epsilon-NbN (10-11) | DFT-r2SCAN | vacuum work function 4.0 eV [experiment: NbN (phase not stated): work function 3.92 eV]
Al2 Ir3 Ti3 (P4/mmm) | DFT-r2SCAN (remark: the magnetic order is undecided) | magnetic moment per atom 0.1 μB/atom
CuAlSnSe4 (I-4) | DFT-r2SCAN | calculated VBM–CBM gap 0.6 eV [experiment: CuAlSnSe4 (tetragonal): band gap 1.9 eV]
Br2 Hf1 Se2 (C2/m) | r2SCAN+rVV10 | calculated lowest direct bandgap 1.36 eV
Bi1 Te2 Y3 (Immm) | r2SCAN+rVV10 | mass density 6.82 g/cm^3 | energy above the lowest-energy combination of other phases 14 meV per atom | cohesive energy 4.86 eV per atom | density of states at the Fermi level 0.47 per eV per atom
Ruddlesden–Popper Sr4Ti3O10 | r2SCAN+rVV10 | shallow-donor binding energy in the hydrogenic effective-mass approximation 2.1 meV | effective donor Bohr radius aD 29.1 Å | static permittivity εs in the screened Coulomb potential of a point charge 127.8
Bi3 S6 Sc1 (P21/m), nonmagnetic calculation | DFT-r2SCAN | atomic volume 24 A^3/atom
Bi3 In1 S6 (R3m) | optB86b-vdW | heat of formation -0.4 eV per atom
ordered Mg0.25Cd0.75S (Pmn21) | DFT-r2SCAN | magnetic moment per atom 0.0 μB/atom
MgPdF6 (R-3), Li on Mg's site | the study of a defect in DD-RSH-CAM (with r2SCAN's lattice and size correction) | EC − ED (DD-RSH-CAM) 6.09 eV | acceptor charge transition level (CTL) of the defect above EV in DD-RSH-CAM 2.69 eV | min(ET − EV, EC − ET) for the deepest defect level in DD-RSH-CAM 2.69 eV
Cl9 N1 W2 (P21/c), interstitial beryllium atom | r2SCAN+rVV10, against HSE06's band edges | trap depth of the deepest defect level, relative to the nearest band edge 0.89 eV
In1 Mg1 (P4/mmm), face: (1 1 0) | DFT-r2SCAN | γ_(110) for the most stable termination 0.51 J m⁻² | work function of the most stable (110) termination 4.16 eV
B2 BaS (111) | r2SCAN+rVV10 | specific surface energy 0.7 J m⁻²
Pd1 Sn2 (I41/acd) | DFT-r2SCAN | bulk modulus 93 GPa
Ag5SiO4 (Pnnm) | r2SCANh | calculated VBM–CBM gap 1.6 eV
Mg15MoSi16O48 (Cm) | DFT-r2SCAN | atomic volume 8 A^3/atom
ordered Ba0.25Sr0.75TiO3 (100) (P4/mmm) | r2SCAN+rVV10 (remark: from the mean of two faces 3.1 eV apart; the crystal distorts in a learned potential) | semilocal IP 5.17 eV | semilocal electron affinity χ = E_vac − EC 2.93 eV
Nb2Ni3Si Laves phase | DFT-r2SCAN | atomic volume 13 A^3/atom
MgAgAs-type ScAuSn | r2SCANh | calculated lowest direct bandgap 1.82 eV | calculated Eg (with SOC) 0.39 eV | mass density 8.93 g/cm^3 | energy above the lowest-energy combination of other phases -186 meV per atom
CaZr63 (Im-3m) | DFT-r2SCAN (remark: the magnetic order is undecided) | largest atom-resolved magnetic moment 0.28 μ_B | magnetization 0.02 T | unsigned degree of spin polarisation at EF 11 %
Nb1 Os1 Ti1 (130) (Cmcm) | DFT-r2SCAN | vacuum work function 3.8 eV
Pd9 Ti2 Y1 (P4/mmm) | DFT-r2SCAN | magnetic moment per atom 0.0 μB/atom
B2 Pt5 (C2/c) | DFT-r2SCAN | bulk modulus 241 GPa
Ag1 Ge1 P3 Si1 (Cc) | DFT-r2SCAN | mass density 4.15 g/cm^3 | energy above the lowest-energy combination of other phases 24 meV per atom | cohesive energy 3.68 eV per atom